DFT results

the sublimation Ga2(dmap)2(Me)4(s) → Ga2(dmap)2(Me)4(g), molecular crystal, space group P21/c, 4 formula units per primitive cell, hypothetical packing copied from the In analogue, an ordered model of a disordered crystal by PBE0-D4//rev-vdW-DF2 (remark: the same calculation in rev-vdW-DF2 missed its lab check on differences between like compounds) => static sublimation energy (no vibrations) 105.7 kJ/mol, sublimation enthalpy at 298 K (estimated as the static energy minus 2RT) 100.8 kJ/mol, D4 dispersion part of the static sublimation energy 118.6 kJ/mol